DFT results

Task: estimate the r2SCAN+rVV10 result for tetragonal Ag2ZnSiTe4 [I-4, No. 82] (remark: doubtful: it includes the strain energy of another functional's geometry).
Answer: ΔH_f -0.19 eV per atom

Task: estimate the DFT-PBEsol result for rhombohedral CdHg3Se3S [R3m, No. 160].
Answer: ΔH_f -0.31 eV per atom

Q: What does PET-OMat-S (machine-learned potential) give for Pd2P [Fm-3m]?
A: The ΔH_f is -0.43 eV per atom.

Task: estimate the r2SCAN-L result for Ba2Au5Ag5 [Pmmm] (remark: doubtful: it includes the strain energy of another functional's geometry).
Answer: ΔH_f -0.38 eV per atom

Q: What does MS-PBEl give for Y3RuGa3Ge2 [P-62m] (remark: doubtful: it includes the strain energy of another functional's geometry)?
A: The ΔH_f is -0.79 eV per atom.

Q: What does r2SCAN+D3(BJ) give for monoclinic TaW2S4Te2 [Cm, No. 8]?
A: The ΔH_f is -0.74 eV per atom.

Q: What does DFT-PBEsol give for rhombohedral Pb4Sn3S7 [R3m, No. 160]?
A: The ΔH_f is -0.52 eV per atom.

Q: What does r2SCAN+rVV10 give for tetragonal La5Cu4Zn [P4/mmm, No. 123]?
A: The ΔH_f is -0.14 eV per atom.

Task: estimate the DFT-PBEsol result for orthorhombic Cu4ZnCoPb2Se8 [Amm2, No. 38].
Answer: ΔH_f -0.23 eV per atom

Task: estimate the hybrid DFT (HSE06) result for monoclinic Ta3Nb3S8 [Pm, No. 6] (remark: doubtful: it includes the strain energy of another functional's geometry).
Answer: ΔH_f -1.22 eV per atom

Q: What does DFT (r2SCAN) give for Sn2Ge6Se3Te5 [Pm]?
A: The ΔH_f is -0.12 eV per atom.

Task: estimate the SevenNet-l3i5 (machine-learned potential) result for monoclinic Mn3Ga2Al2 [C2/m, No. 12].
Answer: ΔH_f -0.20 eV per atom

Q: What does AM05 give for Nb2TiVS5O3 [Cm] (remark: doubtful: it includes the strain energy of another functional's geometry)?
A: The ΔH_f is -1.53 eV per atom.

Task: estimate the hybrid DFT (HSE06) result for tetragonal NbAu4 [I4/mmm, No. 139] (remark: doubtful: it includes the strain energy of another functional's geometry).
Answer: ΔH_f -0.08 eV per atom

Task: estimate the DFT (LDA) result for tetragonal Ta2Ru [P4/mmm, No. 123] (remark: doubtful: it includes the strain energy of another functional's geometry).
Answer: ΔH_f -0.23 eV per atom

Q: What does SCAN+rVV10 give for tetragonal Hf5Ru4In [P4/mmm, No. 123] (remark: doubtful: it includes the strain energy of another functional's geometry)?
A: The ΔH_f is -0.78 eV per atom.

Q: What does r2SCAN+rVV10 give for tetragonal Nb2RhCo [P4/mmm, No. 123]?
A: The ΔH_f is -0.19 eV per atom.

Q: What does DFT (LDA) give for Ni2CuAl4 [R3m] (remark: doubtful: it includes the strain energy of another functional's geometry)?
A: The ΔH_f is -0.20 eV per atom.

Q: What does hybrid DFT (HSE06) give for orthorhombic Pd5Zn2Si [Pbam, No. 55] (remark: doubtful: it includes the strain energy of another functional's geometry)?
A: The ΔH_f is -0.76 eV per atom.

Task: estimate the DFT-PBEsol result for tetragonal Ca2AsH [P4/nmm, No. 129].
Answer: ΔH_f -1.00 eV per atom

Task: estimate the r2SCAN+D3(BJ)-ATM result for ZnAs2 [P43212].
Answer: ΔH_f -0.20 eV per atom
Measurements on ZnAs2 (P21/c) find a formation enthalpy of -10 kcal/mol (298 K).

Q: What does r2SCAN+D3(BJ) give for trigonal AlGeS3 [P-31m, No. 162]?
A: The ΔH_f is -0.81 eV per atom.

Task: estimate the hybrid DFT (HSE06) result for Na3Sr3As2Sb [P-62m].
Answer: ΔH_f -0.96 eV per atom

Q: What does DFT (LDA) give for tetragonal ScV2 [I4/mmm, No. 139] (remark: doubtful: it includes the strain energy of another functional's geometry)?
A: The ΔH_f is 0.15 eV per atom.